PBE predicts that neutral antisite cadmium on the magnesium sublattice in tetragonal MgCdF<sub>4</sub> (P4/mmm, tetragonal) (24-atom host supercell, chemical potentials taken from the elemental phases) has a formation energy of 3.55 eV.

PBE predicts that CsCl-type VMn(110) (film thickness 8.0 Å) (remark: doubtful) has a work function of 4.49 eV.

r2SCAN gives the (110) surface of B2 CoAl (Pm-3m) (18.1 Å film) (remark: doubtful: it includes the strain energy of another functional's geometry) a surface energy of 2.41 J/m².

PBE gives delafossite PdCoO<sub>2</sub>(10-10) (film thickness 6.6 Å) a mean distance to the nearest neighbour of 1.882 Å, a distance between the film's outermost nuclei of 5.843 Å and a shortest distance between two atoms of 1.775 Å.

PBEsol predicts that monoclinic HfTiSi<sub>2</sub>(010) (P2<sub>1</sub>/m, monoclinic) (film thickness 5.6 Å) (remark: doubtful: it includes the strain energy of another functional's geometry) has a surface energy of 2.08 J/m².

SCAN gives an yttrium dopant on a lanthanum site in tetragonal LaAuSb<sub>2</sub> (P4/nmm, tetragonal) (25% Y-doped) a density of states within about 0.4 eV of the Fermi level of 0.274 states/eV per atom.

PBE predicts that RhCo2 (P-3m1) has a net magnetic moment of 1.38 μB per atom.

vdW-DF gives cubic Sr<sub>2</sub>ZrNbO<sub>6</sub> (Fm-3m, cubic) (remark: doubtful: it includes the strain energy of another functional's geometry) an energy of mixing from SrNbO3 and SrZrO3 in the Pm-3m structure of 19.33 meV/atom.